α-elemental tin
functional: DFT (PBE)
remark: doubtful
density of states within about 0.2 eV of the Fermi energy: 0.078 states/eV per atom

CePd2Ge2 [I4/mmm], at 8 GPa
functional: revTPSS
density of states within about 0.2 eV of the Fermi energy: 1.171 states/eV per atom

AlBNP [No. 8]
functional: rev-vdW-DF2
density of states within about 0.2 eV of the Fermi energy: 0.098 states/eV per atom

magnesium mercury zinc oxide Mg$_{2}$HgZnO$_{4}$ [No. 99], +3.6% shear strain between [110] and [001]
functional: DFT (PBE)
remark: doubtful
density of states within about 0.2 eV of the Fermi energy: 0.034 states/eV per atom

B1 lutetium monosulfide
functional: r2SCAN+D4
density of states within about 0.2 eV of the Fermi energy: 0.395 states/eV per atom
mean magnitude of the group velocity on the Fermi surface: 9.780 10⁵ m/s

Y$_{2}$Ni$_{3}$AsCl [No. 160]
functional: DFT-LDA
density of states within about 0.2 eV of the Fermi energy: 0.597 states/eV per atom

Zr2PtNi [Amm2], +0.75% biaxial strain in the (001) plane
functional: DFT (PBE)
density of states within about 0.2 eV of the Fermi energy: 0.637 states/eV per atom
mean magnitude of the group velocity on the Fermi surface: 3.399 10⁵ m/s

Co-Ni-Cu compound CoNiCu [No. 156], -2.4% uniaxial strain along [11-20]
functional: DFT (PBE)
density of states within about 0.2 eV of the Fermi energy: 1.111 states/eV per atom
mean magnitude of the group velocity on the Fermi surface: 2.927 10⁵ m/s
DOS spin polarization near E$_{F}$: -68.94 %
maximum spin magnetic moment on a single atom: 1.652 μ_B
strain-induced change in total energy: 4.983 meV per atom
uniaxial stress (+ tensile, − compressive): -6.007 GPa

Nb-Mo compound Nb$_{2}$Mo$_{3}$ [No. 12], +2% uniaxial strain along [100], other dimensions held
functional: DFT (PBEsol)
density of states within about 0.2 eV of the Fermi energy: 0.556 states/eV per atom
strain-induced change in total energy: 6.499 meV per atom
uniaxial stress (+ tensile, − compressive): 6.268 GPa

tantalum tungsten selenide TaWSe$_{4}$ [No. 187]
functional: DFT-LDA
density of states within about 0.2 eV of the Fermi energy: 0.434 states/eV per atom

CoAuSn8 [C222]
functional: DFT (PBE)
density of states within about 0.2 eV of the Fermi energy: 0.431 states/eV per atom
G$_{VRH}$: 26.18 GPa
polycrystalline Young's modulus (Hill): 67.61 GPa
VRH Poisson's ratio: 0.291
speed of sound (longitudinal, polycrystalline): 3.329 km/s
v$_{t}$ (polycrystal): 1.808 km/s

delta-tungsten mononitride
functional: LDA+SOC
density of states within about 0.2 eV of the Fermi energy: 0.544 states/eV per atom
mean magnitude of the group velocity on the Fermi surface: 6.464 10⁵ m/s